formula & case & method & remark & result \\
\hline
neutral Si–O bond hydrolysis in Si(OSiH$_3$)F$_2$–OSiH$_3$ (SiO$_2$ cluster model) in water & without additional explicit water molecules, etchant 1 mol L⁻¹, associative route other than the lowest path found & PBE0-D3(BJ)/SMD//B3LYP-D4 & this method missed its lab check & Gibbs energy barrier at 25 °C (largest rise from the reactants or any minimum reached first) 123.8 kJ/mol \\
the aqueous cleavage of the Si-H bond of Si(SiH3)F2-H (a cluster model of silicon) by NH2O⁻ & 3 further explicit waters, etchant at 1 mol/L, associative path & PBE0-D3(BJ)/SMD//B3LYP-D4 & this method missed its lab check & Gibbs energy barrier at 25 °C (largest rise from the reactants or any minimum reached first, even off the path) 52.2 kJ/mol; log10 of the Eyring rate per bond in s⁻¹ (25 °C, 1 mol/L of etchant) 3.6 \\
HF cleavage of Si-C in Si(OH)$_3$-CH$_2$F(aq), a cluster model of a low-κ film as made or after plasma & 3 additional explicit H₂O, etchant at 1 mol L⁻¹, alternative pathway (associative) rather than the lowest found & ωB97M-V/SMD//B3LYP-D4 & this method missed its lab check & Gibbs energy barrier at 25 °C (largest rise from the reactants or any minimum reached first) 148.6 kJ/mol \\
Si–O bond cleavage in Si(OH)$_2$F-OSi(OH)$_3$ (a cluster model of SiO$_2$) by H$_3$PO$_4$ together with H$_3$O⁺ in aqueous solution & reactants plus 3 explicit H2O, preformed etchant complex conc. 1 M, associative mechanism, alt. to lowest path found & LC-ωPBE-D3(BJ)/SMD//B3LYP-D4 & this method missed its lab check & Gibbs energy barrier at 25 °C (largest rise from the reactants or any minimum reached first) 61.0 kJ/mol \\
splitting of the silicon–bromine bond of Si(SiH$_3$)$_3$–Br (a cluster mimicking silicon etched with a halogen) by HF$_2$⁻ in water & with 2 extra explicit water molecules and 1 M etchant, via an associative route & r2SCAN-D4/SMD//B3LYP-D4 & this method missed its lab check; rough, as its top isn't a saddle & Gibbs energy barrier at 25 °C (largest rise from the reactants or any minimum reached first) 29.5 kJ/mol; log10 of the Eyring rate per bond in s⁻¹ (25 °C, 1 mol/L of etchant) 7.6 \\
rupture of the Si–N linkage of Si(NHSiH$_3$)F$_2$-NHSiH$_3$, a molecular model of silicon nitride, by HF together with HCl in aqueous medium & 1 M pre-complexed etchant, +3 explicit H2O, associative route & ωB97M-V/SMD//B3LYP-D4 & this method missed its lab check; ωB97M-V's Si-N barriers are far below those from measured etch rates & Gibbs energy barrier at 25 °C (largest rise from the reactants or any minimum reached first) 57.1 kJ/mol; log10 of the Eyring rate per bond in s⁻¹ (25 °C, 1 mol/L of preassociated etchant) 2.8 \\
GeH$_2$(SiH$_3$)-H cluster modelling SiGe, with its Ge-H bond oxidized by CH3C(O)OOH + HF in aqueous solution & one-step oxidation mechanism, with 3 additional explicit waters, etchant as a preformed complex at 1 M & LC-ωPBE-D3(BJ)/SMD//B3LYP-D4 & this method missed its lab check; B3LYP-D4 and ωB97M-V disagree, so the saddle may be misplaced; ωB97M-V's barriers for Ge and SiGe are far above those from measured etch rates & Gibbs energy barrier at 25 °C (largest rise from the reactants or any minimum reached first) 148.2 kJ/mol; log10 of the Eyring rate per bond in s⁻¹ (25 °C, 1 mol/L of preassociated etchant) -13.2 \\
the aqueous cleavage of the Si-N bond of Si(NH2)2(OH)-NHSiH3 (a cluster model of silicon nitride) by HF & 1 further explicit water, etchant at 1 mol/L, associative path & r2SCAN-D4/SMD//B3LYP-D4 & this method missed its lab check; probably overstates the barrier, as another protonated group would leave first; ωB97M-V's Si-N barriers are far below those from measured etch rates & Gibbs energy barrier at 25 °C (largest rise from the reactants or any minimum reached first) 64.2 kJ/mol; log10 of the Eyring rate per bond in s⁻¹ (25 °C, 1 mol/L of etchant) 1.6 \\
HF/H$_3$PO$_4$ attack on the Si–N bond of Si(OSiH$_3$)$_2$(NH$_2$)–NHSiH$_3$ (SiON cluster model) in water & 1 M pre-complexed etchant, +3 explicit H2O, associative route & ωB97M-V/SMD//B3LYP-D4 & this method missed its lab check; probably overstates the barrier, as another protonated group would leave first; ωB97M-V's Si-N barriers are far below those from measured etch rates & Gibbs energy barrier at 25 °C (largest rise from the reactants or any minimum reached first) 71.3 kJ/mol; log10 of the Eyring rate per bond in s⁻¹ (25 °C, 1 mol/L of preassociated etchant) 0.3 \\
cleavage of the Si–O bond in Si(OH)F$_2$-OH by aqueous H$_2$F$_3$⁻ & with 3 extra explicit water molecules and 1 M etchant, via an associative route & r2SCAN-D4/SMD//B3LYP-D4 & this method missed its lab check & Gibbs energy barrier at 25 °C (largest rise from the reactants or any minimum reached first) 31.0 kJ/mol; log10 of the Eyring rate per bond in s⁻¹ (25 °C, 1 mol/L of etchant) 7.4 \\
aqueous cleavage of the Si-P bond of SiH2(OH)-PH2 (a cluster model of phosphorus-doped silicon) by HF with H3O⁺ & 1 M pre-complexed etchant, +3 explicit H2O, associative route & PBE0-D3(BJ)/SMD//B3LYP-D4 & this method missed its lab check & Gibbs energy barrier at 25 °C (largest rise from the reactants or any minimum reached first) 51.0 kJ/mol; log10 of the Eyring rate per bond in s⁻¹ (25 °C, 1 mol/L of preassociated etchant) 3.9 \\
the aqueous cleavage of the Si-Cl bond of Si(SiH3)3-Cl (a cluster model of silicon after a halogen's etch) by F⁻ & 1 further explicit water, etchant at 1 mol/L, associative path & ωB97M-V/C-PCM//B3LYP-D4 & this method missed its lab check; rough, as its top isn't a saddle; with so few waters the barrier may be far off & Gibbs energy barrier at 25 °C (largest rise from the reactants or any minimum reached first) 26.2 kJ/mol; log10 of the Eyring rate per bond in s⁻¹ (25 °C, 1 mol/L of etchant) 8.2 \\
Si-O bond cleavage in SiF$_3$-OH by H$_3$PO$_4$ in aqueous solution & with 3 extra explicit water molecules and 1 M etchant, via an associative route & ωB97M-V/C-PCM//B3LYP-D4 & this method missed its lab check; rough, as its top isn't a saddle & Gibbs energy barrier at 25 °C (largest rise from the reactants or any minimum reached first) 39.7 kJ/mol; log10 of the Eyring rate per bond in s⁻¹ (25 °C, 1 mol/L of etchant) 5.8 \\
the aqueous cleavage of the Si-Si bond of SiHF-Si on an edge of a ten-atom cage cut from silicon and capped with H, as on a (100) face (a cluster model of silicon) by acid hydrolysis with H3O⁺ & 3 further explicit waters, etchant at 1 mol/L, an alternative to the lowest path found, direct path with no adduct & ωB97M-V/C-PCM//B3LYP-D4 & this method missed its lab check; probably too high, as the hydronium must stay beside the bond & Gibbs energy barrier at 25 °C (largest rise from the reactants or any minimum reached first) 170.7 kJ/mol \\
aqueous Ti-O scission with H$_2$O$_2$ as the etching species (no O-O cleavage, Ti(OH)$_3$-OTi(OH)$_3$ cluster for TiO$_2$) & alternative path (not the lowest found) with the incoming ligand adding to the metal first, 3 extra explicit waters, 1 M etchant & r2SCAN-D4/SMD//B3LYP-D4 & this method missed its lab check; the metal has fewer neighbors than in many solids, so may react far more easily than its film; the metal may hold too few waters; ωB97M-V's barriers on metals are below measured ones; forms with a further bridge, which can be much lower, were left out & Gibbs energy barrier at 25 °C (largest rise from the reactants or any minimum reached first) 37.3 kJ/mol \\
wet-etch step in which aqueous F⁻ breaks the Sc-O bond of the Sc$_2$O$_3$ cluster model ScCl$_2$(H$_2$O)-OSc(OH)$_2$(H$_2$O) & alternative path (not the lowest found) with the incoming ligand adding to the metal first, 3 extra explicit waters, 1 M etchant & ωB97M-V/C-PCM//B3LYP-D4 & this method missed its lab check; the metal has fewer neighbors than in many solids, so may react far more easily than its film; the metal may hold too few waters; ωB97M-V's barriers on metals are below measured ones; forms with a further bridge, which can be much lower, were left out & Gibbs energy barrier at 25 °C (largest rise from the reactants or any minimum reached first) 65.0 kJ/mol \\
aqueous oxidation of the Si-As bond of SiH2(OH)-AsH2 (a cluster model of arsenic-doped silicon) by peracetic acid & with 3 more explicit water molecules and 1 mol dm⁻³ etchant, oxidation in more than one step, not the most favourable route found & PBE0-D3(BJ)/SMD//B3LYP-D4 & this method missed its lab check & Gibbs energy barrier at 25 °C (largest rise from the reactants or any minimum reached first) 82.7 kJ/mol \\
hydrolytic Si–N scission mediated by aqueous NH$_3$ in a SiH(OH)$_2$-NHSiH$_3$ cluster representing silicon nitride & with 3 extra explicit water molecules and 1 M etchant, via an associative route & PBE0-D3(BJ)/SMD//B3LYP-D4 & this method missed its lab check; ωB97M-V's Si-N barriers are far below those from measured etch rates & Gibbs energy barrier at 25 °C (largest rise from the reactants or any minimum reached first) 50.2 kJ/mol; log10 of the Eyring rate per bond in s⁻¹ (25 °C, 1 mol/L of etchant) 4.0 \\
rupture of the Si–N linkage upon OH⁻ attack on SiF$_3$–NHSiF$_3$ (a molecular model of silicon nitride) in aqueous media & with 3 extra explicit water molecules and 1 M etchant, via an associative route & r2SCAN-D4/SMD//B3LYP-D4 & this method missed its lab check; ωB97M-V's Si-N barriers are far below those from measured etch rates & Gibbs energy barrier at 25 °C (largest rise from the reactants or any minimum reached first) 71.5 kJ/mol; log10 of the Eyring rate per bond in s⁻¹ (25 °C, 1 mol/L of etchant) 0.3 \\
hydrolytic Si–O bond scission by water alone in aqueous SiF$_3$-OTi(OH)$_3$ (a molecular model of titanium silicate) & 3 additional explicit water molecules, pure water, associative mechanism & r2SCAN-D4/SMD//B3LYP-D4 & this method missed its lab check; the vibrations don't confirm a saddle; the metal has fewer neighbors than in many solids, so may react far more easily than its film; the metal may hold too few waters; forms with a further bridge, which can be much lower, were left out & Gibbs energy barrier at 25 °C (largest rise from the reactants or any minimum reached first) 45.4 kJ/mol; log10 of the Eyring rate per bond in s⁻¹ (25 °C, in pure water) 4.8 \\
neutral Si–N hydrolysis of Si(NH$_2$)$_2$(OH)-NHSiH$_3$ (Si3N4 cluster model) in water & 1 extra explicit H2O, pure water, associative mechanism & LC-ωPBE-D3(BJ)/SMD//B3LYP-D4 & this method missed its lab check; ωB97M-V's Si-N barriers are far below those from measured etch rates & Gibbs energy barrier at 25 °C (largest rise from the reactants or any minimum reached first) 70.8 kJ/mol; log10 of the Eyring rate per bond in s⁻¹ (25 °C, in pure water) 0.4 \\
Si–N bond cleavage in SiF$_3$-N(CH$_3$)$_2$ (a cluster model of SiCN) by HF together with H$_3$O⁺ in aqueous solution & reactants plus 3 explicit H2O, preformed etchant complex conc. 1 M, associative mechanism, alt. to lowest path found & ωB97M-V/C-PCM//B3LYP-D4 & this method missed its lab check; ωB97M-V's Si-N barriers are far below those from measured etch rates & Gibbs energy barrier at 25 °C (largest rise from the reactants or any minimum reached first) 77.0 kJ/mol \\
aqueous-phase scission of the silicon–oxygen bond in SiF$_3$-OSiH$_3$ (a molecular model for SiO$_2$) by the HF$_2$⁻ ion & etchant conc. 1 M, 3 added explicit waters, 2nd alternate to the lowest path located, associative type & ωB97M-V/SMD//B3LYP-D4 & this method missed its lab check; rough, as a constrained structure stands in for a saddle & Gibbs energy barrier at 25 °C (largest rise from the reactants or any minimum reached first) 31.0 kJ/mol \\
HF$_2$⁻-induced rupture of the Si–Si bond in the model silicon cluster SiH$_3$-SiH$_3$ in water & 4 additional explicit H₂O, etchant at 1 mol L⁻¹, alternative pathway (associative) rather than the lowest found & ωB97M-V/C-PCM//B3LYP-D4 & this method missed its lab check & Gibbs energy barrier at 25 °C (largest rise from the reactants or any minimum reached first) 96.1 kJ/mol \\
Si–O bond cleavage in Si(OSiH$_3$)$_3$-OH (a cluster model of SiO$_2$) by H$_3$PO$_4$ together with H$_3$O⁺ in aqueous solution & 1 M pre-complexed etchant, +3 explicit H2O, associative route & ωB97M-V/C-PCM//B3LYP-D4 & this method missed its lab check & Gibbs energy barrier at 25 °C (largest rise from the reactants or any minimum reached first) 77.3 kJ/mol; log10 of the Eyring rate per bond in s⁻¹ (25 °C, 1 mol/L of preassociated etchant) -0.8 \\
breaking of the germanium-germanium bond in Ge(GeH$_3$)(OH)$_2$-GeH$_3$ (a molecular model of germanium) by the OH⁻ ion in water & with 4 extra explicit water molecules and 1 M etchant, via an associative route & ωB97M-V/C-PCM//B3LYP-D4 & this method missed its lab check; ωB97M-V's barriers for Ge and SiGe are far above those from measured etch rates & Gibbs energy barrier at 25 °C (largest rise from the reactants or any minimum reached first) 54.5 kJ/mol; log10 of the Eyring rate per bond in s⁻¹ (25 °C, 1 mol/L of etchant) 3.2 \\
aqueous-phase scission of the germanium–silicon bond in GeH$_2$(SiH$_3$)-SiH$_3$ (a molecular model for SiGe) by the OH⁻ ion & no additional explicit H2O molecules, 1 mol/L etchant, direct route without an adduct & PBE0-D3(BJ)/SMD//B3LYP-D4 & this method missed its lab check; with so few waters the barrier may be far off; ωB97M-V's barriers for Ge and SiGe are far above those from measured etch rates & Gibbs energy barrier at 25 °C (largest rise from the reactants or any minimum reached first) 71.9 kJ/mol; log10 of the Eyring rate per bond in s⁻¹ (25 °C, 1 mol/L of etchant) 0.2 \\
aqueous-phase silicon–oxygen bond scission by H$_2$PO$_4$⁻ in silicon oxynitride modeled as the Si(NH$_2$)(OH)$_2$-OSiH$_3$ cluster & 3 additional explicit H₂O, etchant at 1 mol L⁻¹, alternative pathway (associative) rather than the lowest found & PBE0-D3(BJ)/SMD//B3LYP-D4 & this method missed its lab check & Gibbs energy barrier at 25 °C (largest rise from the reactants or any minimum reached first) 78.5 kJ/mol \\
aqueous Ge–Si hydrolysis (cluster: GeH(SiH$_3$)$_2$-SiH$_3$, model for: SiGe, reagent: H2O, assisting species: NH$_3$) & 3 extra explicit H2O, [etchant] = 1 M, direct route, no adduct & PBE0-D3(BJ)/SMD//B3LYP-D4 & this method missed its lab check; ωB97M-V's barriers for Ge and SiGe are far above those from measured etch rates & Gibbs energy barrier at 25 °C (largest rise from the reactants or any minimum reached first) 166.0 kJ/mol; log10 of the Eyring rate per bond in s⁻¹ (25 °C, 1 mol/L of etchant) -16.3 \\
the aqueous cleavage of the Ge-Se bond of GeH2(OH)-SeGeH3 (a cluster model of GeSe) by water & 3 further explicit waters, in pure water, direct path with no adduct & PBE0-D3(BJ)/SMD//B3LYP-D4 & this method missed its lab check & Gibbs energy barrier at 25 °C (largest rise from the reactants or any minimum reached first) 67.8 kJ/mol; log10 of the Eyring rate per bond in s⁻¹ (25 °C, in pure water) 0.9 \\
aqueous In-As scission with HF as the etching species (In(OH)$_2$(H$_2$O)-AsH$_2$ cluster for InAs) & alternative path (not the lowest found) with the incoming ligand adding to the metal first, 4 extra explicit waters, 1 M etchant & LC-ωPBE-D3(BJ)/SMD//B3LYP-D4 & this method missed its lab check; the metal has fewer neighbors than in many solids, so may react far more easily than its film; the metal may hold too few waters; ωB97M-V's barriers on metals are below measured ones & Gibbs energy barrier at 25 °C (largest rise from the reactants or any minimum reached first) 85.4 kJ/mol \\
the aqueous cleavage of the Si-Si bond of SiH(OH)2-SiH3 (a cluster model of silicon) by water (helped by H3PO4) & 3 further explicit waters, etchant at 1 mol/L, direct path with no adduct & ωB97M-V/C-PCM//B3LYP-D4 & this method missed its lab check & Gibbs energy barrier at 25 °C (largest rise from the reactants or any minimum reached first) 102.6 kJ/mol; log10 of the Eyring rate per bond in s⁻¹ (25 °C, 1 mol/L of etchant) -5.2 \\